First-principles data

Task: estimate the r²SCAN+SOC result for Pb2Ge3C [P3m1].
Answer: ΔHf 0.58 eV per atom

Q: What does DFT (PBEsol) give for ordered In0.5Al0.5As0.25Sb0.75 [Fmm2] (keeping the Ga2Al2AsSb3 lattice)?
A: The calculated band gap is 0.70 eV.